First-principles data

WSiC2 [P6_3mc, #186] was studied in SCAN, where its formation enthalpy equals 0.3 eV per atom.
Within r2SCAN, Ba2CaRuO6 [I4/m] (remark: not the ground state; doubtful) is found to have an average DOS within approximately ±0.2 eV of the Fermi level of 0.489 states/eV per atom, a spin polarisation in the vicinity of the Fermi level of 100 %, a Voigt–Reuss–Hill shear modulus of 57.44 GPa, a polycrystalline Young's modulus (Hill) of 149.0 GPa, an elastic stiffness c11 of 196.8 GPa and an elastic stiffness c12 of 92.37 GPa.
Within PBEsol, AgIn2Ga [Cm] (on the lattice of AgIn2Sn) is found to have a theoretical VBM–CBM gap of 0.0 eV.
ordered Cd0.5Zn0.5Al0.5In1.5O4 [R3m, #160] was studied in SevenNet-l3i5 (machine-learned potential), where its max. Γ phonon freq. (computed cell) equals 636.9 cm^-1.
Ta8CuRuRh2 intermetallic [I4/mmm, #139] was studied in LDA, where its average DOS within approximately ±0.4 eV of the Fermi level equals 0.885 states/eV per atom.
Within HSE03+SOC, Ta2WCN2 [Pm, #6] is found to have an atomic volume of 11 Å³ per atom.
Within r2SCAN, KBaSb [F-43m] (remark: doubtful) is found to have a directionally averaged hole effective mass (harmonic mean) of 1.185 m_0.
Within PBEsol, K2Tl3InBr6 (potassium thallium indium bromide) [C2, #5] is found to have an average electronic part of the relative permittivity of 4.434 and a directionally averaged long-wavelength refractive index of 2.106.
Within HSE06, TaHfV2N4 (tantalum hafnium vanadium nitride) [Pmm2, #25] is found to have an atomic volume of 10 Å³ per atom.
Within r2SCAN, Ni2SnO4 (nickel tin oxide) [Fd-3m, #227] (at the lattice parameters of Ni2GeO4) is found to have a min. optical phonon freq. at Γ (imag. as negative) of 132.4 cm^-1.
ordered Cd2PbS0.5Se2.5 [P3m1, #156] was studied in PBEsol, where its formation enthalpy equals -0.5 eV per atom.
Within PBEsol, Mg3Cu3S4Te2 [P3m1] (at 2 GPa) is found to have an average DOS within approximately ±0.4 eV of the Fermi level of 0.522 states/eV per atom.